DFT results

At the HSE06 level, AgAuCl4 (C2/c) shows a calculated smallest direct gap of 1.96 eV.